HSE06 hybrid DFT gives cubic MnTe [F-43m] a lattice constant a of 6.419 Å, a density of 4.584 g/cm³, a mean distance to the nearest neighbour of 2.780 Å and a mean distance from Mn to its 4 nearest neighbours of 2.780 Å. Experiment gives it a = 6.338 Å (α, zinc blende, 298 K). Experiment gives MnTe (hexagonal, P63/mmc) a density of 6 g/cm³ (298 K).
optB88-vdW gives the (110) surface of Heusler ScPd2Sn [Fm-3m] (6.9 Å film) (remark: doubtful: it includes the strain energy of another functional's geometry) a surface energy of 1.2 J/m2.
HSE06 hybrid DFT gives a neutral V_{Te} center (site 2 of 3) in monoclinic W3MoS5Te3 [Pm] (calculated in a cell of 24 atoms) a calculated widest gap near the Fermi level of 0.258 eV and a calculated gap between filled and empty levels of 0.111 eV.
r2SCAN meta-GGA gives a Zr_{Y} center (6-fold site) in rhombohedral Y7RuI12 [R-3] (site fraction 1/14) (remark: doubtful) a spin polarisation near the Fermi level of -9.57 % and a net spin moment of the cell of 6.351 μB.
OFR2 predicts that Zr5Sb3S [P-31m] has a density of states within about 0.4 eV of the Fermi level of 0.558 states/eV per atom.
HISS predicts that a neutral H_{i} center in monoclinic Zr5SnSb2 [C2/c] (calculated in a cell of 32 atoms) has a density of states within about 0.4 eV of the Fermi level of 0.548 states/eV per atom.
HSE06 hybrid DFT predicts that Al substituting for Ge in BaAu3Ge [C2/m] (1 in 6) has a substitution energy of -0.5 eV.
r2SCAN meta-GGA predicts that Ti2Fe2RhPtAl2 [P-4m2] has a density of states within about 0.4 eV of the Fermi level of 0.358 states/eV per atom, a spin polarisation near the Fermi level of 63.86 % and a largest spin moment on one atom of 1.249 μB.
PBEsol+D3(BJ) predicts that an Ag_{Au} center in tetragonal AuGeAs2 [I-42d] (site fraction 1/8) (remark: doubtful: it includes the strain energy of another functional's geometry) has a substitution energy of 0.3 eV.
r2SCAN+SOC predicts that orthorhombic Au5Ag6Ga(001) [Immm] (thickness t = 6.0 Å) (remark: doubtful) has a density of states within about 0.2 eV of the Fermi level of 0.374 states/eV per atom.
r2SCAN+D3(BJ)-ATM predicts that a neutral V_{F} center (4-fold site) in trigonal CsRbTeF6 [P3] (27-atom host supercell, chemical potentials taken from the elemental phases) has a defect formation energy of 4.3 eV.
DFT (PBEsol) predicts that rhombohedral Li4SrBi2 [R-3m] has a bulk modulus of 29 GPa.
DFT (PBEsol) predicts that the (100) surface of LiEuO2 [Pnma] (5.6 Å film) has a work function of 3.9 eV.
r2SCAN meta-GGA predicts that monoclinic CdHg3ZnS5 [Cm] has a calculated widest gap near the Fermi level of 0.339 eV and a calculated gap between filled and empty levels of 0.339 eV.
DFT (PBEsol) gives hexagonal MgMn5Se6 [P-62m] a density of states within about 0.4 eV of the Fermi level of 0.481 states/eV per atom, a spin polarisation near the Fermi level of -27.13 % and a largest spin moment on one atom of 4.165 μB.
HSE06+D3(BJ) gives a neutral Se-on-Ge antisite in SnGeS2Se2 [P3m1] (24-atom cell, from the pure elements) (remark: doubtful: it includes the strain energy of another functional's geometry) a defect formation energy of 1.3 eV.
DFT-LDA predicts that a neutral V_{Ca} center in rhombohedral Ca2Pd3Au [R-3m] (24-atom host supercell, chemical potentials taken from the elemental phases) (remark: doubtful: it includes the strain energy of another functional's geometry) has a defect formation energy of 2.7 eV.
HSE06 hybrid DFT predicts that a neutral Ga vacancy (site 1 of 2) in MgGa2Se2Te2 [P1] (35-atom cell, from the pure elements) (remark: doubtful: it includes the strain energy of another functional's geometry) has a defect formation energy of 2.9 eV.
MACE-MPA-0 (machine-learned potential) predicts that a Ca_{Pd} center in pyrite-type PdN2 (site fraction 1/8) has a substitution energy of -3.3 eV.
r2SCAN meta-GGA gives HfTiInN [P-3m1] a lattice constant a of 3.163 Å, a lattice constant c of 14.39 Å, a density of 9.462 g/cm³, a mean distance to the nearest neighbour of 2.374 Å and a shortest distance between two atoms of 2.112 Å.
DFT-LDA predicts that orthorhombic Ba2SeTe(010) [Pmmn] (thickness t = 6.8 Å) has an electron affinity of 2.0 eV.
r2SCAN+D3(BJ) gives N substituting for O (next to 2 Al and 1 Pt) in PtAlO4 [I41md] (1 in 16) a density of states within about 0.4 eV of the Fermi level of 0.406 states/eV per atom.
HSE06 hybrid DFT gives a neutral Cu_{i} center in cubic K3Bi (32-atom supercell, K-rich conditions) (remark: doubtful: it includes the strain energy of another functional's geometry) a defect formation energy of 1.5 eV.
WC gives monoclinic MgPt2Si2(010) [C2/m] (thickness t = 10.3 Å) a calculated band gap of 0.0 eV.